First-principles data

DFT (r2SCAN) gives a B–P defect pair (B_C–P_C) in 4H-silicon carbide (4H polytype, charge 0, on the C site with 4 Si at 1.89 Å and the C site with 4 Si at 1.88 to 1.90 Å, atom: B with 4 Si at 1.89 to 1.91 Å, part of the defect) a B Bader charge q (ground state) of -2.61 e.

HSE06 on r2SCAN geometries predicts that an H atom (neighbours Zn at 1.74 Å (which has 4 O), In at 1.95 Å (3 O); nearest O at 2.47 and 2.54 Å) at an O vacancy with one H 3.3 Å away (charge -1; as H on metal; the missing O was bonded to 3 In and 1 Zn; the metals nearest to the vacant site are In at 1.8 Å, In at 1.9 Å, In at 2.0 Å, In at 3.4 Å and In at 3.5 Å) in amorphous ternary oxide containing indium and zinc in a mole ratio of 2 to 1 (remark: such values missed their lab check, which had only other elements; a learned potential made the glass; metals trap two of the electrons, and in HSE06 such forms are almost never as stable as charge +1) has an electric quadrupole coupling constant C_Q of the ²H nucleus of 0.039 MHz and an asymmetry parameter η of the electric field gradient tensor of 0.87.

hybrid DFT (HSE06) gives a Ga–vacancy defect pair (Ga_Ti–V_O) in rutile titanium dioxide (charge +2, spin 1/2, about C1 symmetry, nucleus: Ti with 6 O at 1.90 to 2.01 Å, 4.44 Å from the atom with the most spin) an isotropic hyperfine parameter a for ⁴⁷Ti of -0.62 MHz, a ⁴⁷Ti anisotropic hyperfine coupling b (A∥ = a + 2b) of -0.15 MHz, a ⁴⁷Ti quadrupolar coupling constant of -15.5 MHz, a η_Q of 0.42 and a Voronoi atomic spin population ρ of 0.001 electrons.

r2SCAN+rVV10 gives one HF molecule in amorphous GeSe2 (at one cell's lowest site, centred 2.66 Å from the nearest atom of the undisturbed glass, closest contact H to Se 2.13 Å, at rest) (remark: a learned potential made the glass) a total Bader charge of the molecule of -0.11 e, a molecular bond distance d_mol of 0.968 Å, a largest atomic displacement u_max (glass atoms only) of 0.40 Å and a glass strain energy of 0.10 eV.

r2SCAN-D4/SMD//B3LYP-D4 gives Si–O bond cleavage in Si(OH)F2-OSi(OH)3 (SiO2 cluster model) by HF with HCl in aqueous solution (3 extra explicit H2O, [preassociated etchant] = 1 M, associative mechanism) (remark: this method missed its lab check) a largest free energy barrier at 25 °C measured from the reactants or any preceding minimum of 32.6 kJ mol⁻¹ and a log10(k_Eyring/s⁻¹) per bond at 25 °C with 1 mol/L pre-associated etchant of 7.1.

r2SCAN on r2SCAN+rVV10 geometries predicts that the reaction Al-N + H2 → Al-H + H-N of one molecule with one Al-N bond in a-Al3O3N (at a representative 1.89 Å Al–N bond, with the attacked Al coordinated by 1 O and 3 N, and the leaving N by 4 Al at 82°, 88° and 114° to that bond) (remark: not checked against measurements; a learned potential made the glass; the search is unsure in glasses with a metal) has a pre-reactive complex energy relative to the separated reactants (free molecule and empty glass) of 2.22 eV.

r2SCAN molecular dynamics predicts that one impact of a neutral 50 eV Ar atom on hydroxylated monoclinic HfO2(-111), with 2.3 terminal OH, 2.3 bridging OH and 2.3 H2O per nm² (normal incidence, impact parameters 1.16 Å to H (0.2 Å above the surface) and 1.18 Å to O (0.3 Å below), slab at 0 K, depth measured from the topmost host atom, positive inward) (remark: the total energy wasn't well conserved; one trajectory, not a mean) has a substrate kinetic energy E_k at 176.5 fs of 19.93 eV, a substrate kinetic energy E_k at 216.6 fs of 17.78 eV and a substrate kinetic energy E_k at 298.3 fs of 15.80 eV.

r2SCAN+rVV10 gives the reaction Si-N + HCl → Si-Cl + H-N of one molecule with one Si-N bond in a-Si4O5N2 (IS, molecule in place beside a typical 1.73 Å Si–N bond, Si site with 2 O and 2 N, leaving N bonded to 3 Si at 107° and 129° to the bond) (remark: a learned potential made the glass) a distance between the attacked Si and the leaving N of 1.73 Å, a Si···Cl separation of the attacked centre and the guest molecule's Cl of 4.83 Å, a Cl(molecule)–H(transferred) distance of 1.30 Å and a r(leaving N···transferred H) of 5.67 Å.

rev-vdW-DF2 gives the dissociation of adsorbed SiF into adsorbed F and Si on Rh(100) (remark: not checked against measurements) an energy of reaction with all species adsorbed separately of 1.43 eV.

DFT (r2SCAN) predicts that cubic In2O3 (Ia-3) doped with 1.9×10²¹ cm⁻³ Ce (6.25% of the In sites) (dopants: neutral and periodic, site neighbors: 6 O, lattice: undoped r2SCAN, site symmetry: 2, SOC: off) (remark: the same calculation in HSE06 missed its lab check; another form is close in energy, and other methods may prefer it; dopant states pin the Fermi level, so the carrier count is an estimate) has a theoretical change in E_g with doping (host-like valence edge to host-like conduction edge) of 0.289 eV.

r2SCAN+rVV10 on rev-vdW-DF2 geometries gives an ordered monolayer of the carboxylic acid C7H5F9O2 (R-COOH → RCOO* + ½ H2, R = 1H,1H,2H,2H-perfluorohexyl) on bare Au(111) (3.43 molecules per nm², 1 per cell) (remark: not checked against measurements; without the herringbone reconstruction) a grafting energy per molecule from the vapour onto the ungrafted surface (favourable when negative) of -0.32 eV and a bare-substrate work function of 5.28 eV.

LAK on r2SCAN geometries predicts that an In atom (neighbours O at 2.06, 2.06, 2.14, 2.25 and 2.26 Å; nearest metal Ga at 2.89 Å; 2.01 Å from the defect) at an O vacancy with one H 3.4 Å away (charge 0; as H on metal; the missing O was bonded to 2 In and 2 Ga; the metals nearest to the vacant site are Ga at 1.9 Å, In at 2.0 Å, Zn at 2.2 Å, Ga at 2.9 Å and Zn at 3.7 Å) in amorphous In-Ga-Zn oxide (In:Ga:Zn = 3:2:1) (remark: a learned potential made the glass; this form is never the stable one in HSE06) has a l = 0 component of the spin population in the atom's PAW augmentation sphere of 0.010 electrons, an on-site p spin magnetisation within the PAW radius of 0.011 electrons and a d-orbital spin population in the atom's PAW sphere of 0.009 electrons.

r2SCAN+rVV10 predicts that Bi-site Rh in BiSbTe3 (space group P2/m, no. 10) (ordered phase of the alloy) has a net atomic charge of Rh from Bader analysis, defect charge state 0 of -0.01 e.

DFT (LDA) predicts that an NbOI2-type monolayer of NbOCl2 (at -1% biaxial strain, in a form with no polar shift, on the polar form's lattice) (remark: not checked against measurements; it has no polar well) has a total energy minus that of the polar form of 0.0 meV per 8-atom cell.

DFT (PBEsol) predicts that a lone Ir adatom at a step of V(110) whose edge runs along a close-packed row has an energy at the lower step edge relative to the terrace of -0.753 eV.

HSE06 on r2SCAN geometries predicts that an O atom (bonded to 3 Ga; 2.50 Å from the defect) at an O vacancy holding two H (charge +2; as one H on metal and a hydroxyl; the missing O was bonded to 2 In and 2 Ga; nearest metals Ga at 1.8 Å, Ga at 1.9 Å, In at 2.7 Å, In at 3.2 Å and Ga at 3.5 Å) in amorphous In-Ga oxide (In:Ga = 2:1) (remark: such values missed their lab check; a learned potential made the glass; includes a lasting rearrangement of the glass) has a ¹⁷O quadrupolar coupling constant C_Q of 4.96 MHz.

vdW-DF2 predicts that HSi(NMe2)3 on the clean Al(111) surface (adsorbed as the whole molecule, 0.91 per square nanometre) (remark: the same calculation in r2SCAN+rVV10 missed its lab check) has an adsorption energy, negative when adsorption is favourable of -0.61 eV.

r2SCAN+rVV10 gives one H2O molecule in a-Hf2Si2O5N2 (most favorable site in one cell, center to nearest glass atom 2.15 Å before insertion, shortest contact after insertion 1.29 Å for H–O) (remark: not checked against measurements; a learned potential made the glass; for the intact gas, which may also react with the glass) a binding energy of the dissolved species in the host (free gas as zero, negative if bound) of -0.90 eV and a change in zero-point energy on dissolution of 0.09 eV.

optB88-vdW on rev-vdW-DF2 geometries gives an ordered monolayer of the sulfonic acid C6H6O3S (R-SO3H → RSO3* + H*, R = phenyl, H* on a surface anion) on uncovered β-Ga2O3 (010) surface (remark: not checked against measurements; the uncoated surface has a lower, rebuilt form; a small difference, which magnifies errors) a grafting energy per additional molecule between grafting densities of 1.46 and 2.91 nm⁻² (negative = favourable) of -2.8 eV and a grafting energy per additional molecule between grafting densities of 2.91 and 4.37 nm⁻² (negative = favourable) of -2.4 eV.

r2SCAN+rVV10 gives the band of the Si-O stretch of OH bonded to Hf and Si (one mode per cell) at the reacting site after the step Hf-O-H* + SiH(NMe2)3 → Hf-O-SiH(NMe2)2* + HNMe2 (earlier: HfCl4 binds at O-H and loses Cl as HCl, then H2O replaces the grafted group's Cl with OH, releasing HCl (three times)) on α-cristobalite SiO2(101) surface with 4.9 single silanol groups per nm² (cell area 1.6 nm²) (remark: such values missed their lab check in r2SCAN+rVV10; the product may have lower forms) a harmonic vibrational wavenumber ν̃ of 849 cm-1 and a harmonic frequency with H replaced by D of 862 cm-1.

r2SCAN with HSE06 band edges gives Al-site Ti in ordered In0.25Al0.75P (space group P-43m, no. 215) (ordered phase of the alloy) (remark: this method missed its lab check) a highest thermodynamically stable charge state of 1 e and a lowest stable charge state of -1 e.

harmonic transition-state theory on rev-vdW-DF2 predicts that SiCl2(ads) → SiCl(ads) + Cl(ads) on Mo3Si(110) (Si termination, Si precoverage 14.8 nm⁻²) (surface cell area 1.35 nm²) (remark: this method missed its lab check on clean surfaces' barriers; an adsorbed state may be short-lived; the layer has a lower arrangement that the search missed) has a log10(k_1/s⁻¹), forward step, T = 200 °C of 7.7, a log10(k_1/s⁻¹), forward step, T = 300 °C of 8.5 and a log10(k_1/s⁻¹), forward step, T = 400 °C of 9.1.

rev-vdW-DF2 gives an ordered monolayer of the amine C12H27N (R-NH2 → RNH2*, R = dodecyl) on bare RuO2(110) (5.1 molecules per nm², 2 per cell) (remark: this kind of calculation missed its lab check; r2SCAN+rVV10's magnetism here may be an artefact; not every molecule is bonded to the surface; without spin, though the layer may be magnetic) a monolayer height, measured from the uncoated surface's highest atom to the molecules' highest atom with H omitted of 15.3 Å.

hybrid DFT (HSE06) predicts that an O vacancy with added Cl near the interface of orthorhombic Hf0.5Zr0.5O2(100) on amorphous Al2O3 (0.7 Å into the amorphous Al2O3 from interface 1) (remark: one site in one model; a lower structure may be missing; not checked against measurements) has a ΔE_pass vs. Cl2 molecules (exothermic < 0), E_F at midgap of o-Hf0.5Zr0.5O2 of 0.04 eV and a passivation reaction energy (negative if exothermic) from HCl, releasing 1/2 H2 (Fermi level at mid-gap of orthorhombic Hf0.5Zr0.5O2) of 1.02 eV.

DFT (r2SCAN) predicts that F migration by the interstitial mechanism in MoC (space group P-6m2) (on the way F takes a site of C and pushes that atom out, at the highest saddle for diffusion in three dimensions, F next to 4 Mo and 3 C, host C displaced off the lattice sites) has a nearest F–Mo separation of 1.92 Å, a nearest F–C separation of 2.13 Å, an off-centre distance of fluorine from the closest ideal carbon site (vacated) of 1.34 Å and a jump length of F of 2.07 Å.

r2SCAN with HSE06 band edges gives interstitial Ag in ordered Ga0.75Al0.25P (space group P-43m, no. 215) (alloy with ordered site occupancies, growth conditions best suited to forming the defect, μ_Ag − μ_Ag(elemental) = 0 eV) (remark: a lower state may be missing; the defect may not keep this charge in a larger cell; not checked against measurements) a formation energy at the VBM for charge state +2 of 2.33 eV.

PBEsol on r2SCAN+rVV10 geometries predicts that a t-ZrO2 (001) slab in vacuum (P42/nmc, 6 cation layers) (orientation given for a 3.6 × 3.6 × 5.2 Å bulk cell, each surface carrying 1 adsorbed NH3 per 26 Å²) (remark: not checked against measurements; the film left that phase as it relaxed, and what it became depends on the search; the bare film is only metastable) has a ΔE per adsorbed NH3 with respect to the clean film (negative when adsorption is favored) of -1.370 eV.

r2SCAN+rVV10 with HSE06 band edges gives Zn-site Pd in zinc telluride (ZnTe) (under the most favourable growth conditions for the dopant, Δμ_Pd = -0.45 eV and Δμ_Zn = -0.77 eV relative to the elemental phases) (remark: not checked against measurements) a formation energy at the VBM for charge state +1 of 1.21 eV, a formation energy at the VBM for charge state 0 of 1.45 eV, a formation energy at the VBM for charge state -1 of 2.36 eV, a formation energy at the VBM for charge state -2 of 3.97 eV and an E_form (E_F at midgap) of 1.20 eV.

DFT (r2SCAN) predicts that an O atom (bonded to 1 In, 1 Ga and 2 Zn; 3.69 Å from the defect) at interstitial H (charge +1; as a hydroxyl; nearest metals Ga at 2.4 Å, Ga at 2.5 Å, Zn at 2.6 Å, Zn at 2.7 Å and Ga at 2.9 Å) in amorphous In-Ga-Zn-O (In:Ga:Zn = 1:3:6) (remark: such values missed their lab check; a learned potential made the glass) has a ¹⁷O quadrupolar coupling constant C_Q of 4.91 MHz and an asymmetry parameter η of the electric field gradient tensor of 0.50.

RPBE predicts that N diffusion along the coincidence-site-lattice interface between Ir(111) and O-terminated α-quartz SiO2(0001) (periodic interface cell with 13:4 surface cells, 13.9° between the lattices, SiO2 strain -0.4% × -0.4%) (remark: the same calculation in r2SCAN missed its lab check; an idealized interface; some host atoms leave their sites in the lowest form) has a ΔE_seg (reference: most stable solute site in bulk Ir, negative = segregation favored) of -1.89 eV.

DD-PBE0 on HSE06 geometries predicts that Al on Mg's site next to a vacancy of Mg in MgO (space group Fm-3m) (charge +1, spin 1, about C2v symmetry, nucleus: Mg with 6 O at 2.04 to 2.15 Å, 2.15 Å from the atom with the most spin, mean of 4 alike) (remark: the isotropic part lacks core polarization) has an isotropic part of the ²⁵Mg hyperfine tensor of 1.07 MHz and an anisotropic ²⁵Mg hyperfine coupling constant b (A∥ = a + 2b) of -0.12 MHz.

HSE06//r2SCAN+rVV10 gives the reaction NH3(g) → N(surface) + 3/2 H2(g) on initially unpassivated, dimerized silicon (100) in the buckled p(2×2) structure, after adsorbing 3.4 nitrogen atoms per nm² (1.18 nm² surface cell) (remark: r2SCAN+rVV10 missed its lab check on metals; a rebuilt layer, which a real surface needn't reach) a cumulative average reaction energy up to this coverage, starting from zero of -0.10 eV.